First-principles data

low-density a-InGaZnO4 (ρ = 5.24 g/cm³), metal with a share of the trapped electrons at interstitial H (charge -1; with two electrons trapped on metals) by HSE06 ΔSCF on r2SCAN geometries (remark: not checked against measurements; a learned potential made the glass; without the cell's charged background, about 0.2 eV higher per unit of positive charge; some sites may ionize in a larger cell; some sites aren't minima in HSE06; most sites include a lasting rearrangement of the glass; most sites are probably less stable than at charge +1) => In 3d ⟨ΔEb⟩ over 35 In sites (zero at the mean In binding energy of the film without defects) -0.45 eV, In 3d XPS binding-energy shift from the element's average in the defect-free film (lowest of 35 sites occupied by In) -1.51 eV, In 3d BE shift vs. the defect-free film's In mean (highest of 35 sites occupied by In) 0.48 eV, In 3d core-level shift (CLS) averaged over the 20 sites with 3 O as bonded neighbours and referenced to the mean In binding energy in the defect-free film -0.40 eV, In 3d core-level shift (CLS) averaged over the 13 sites with 4 O as bonded neighbours and referenced to the mean In binding energy in the defect-free film -0.49 eV